According to PET-OMAD-S (machine-learned potential), rhombohedral potassium iodate has a lowest optical phonon at the zone centre (negative if imaginary) of 95.11 cm⁻¹.
According to GGA-PBEsol, Cd4MgS4Te [I-4m2] has a lowest optical phonon at the zone centre (negative if imaginary) of 29.86 cm⁻¹.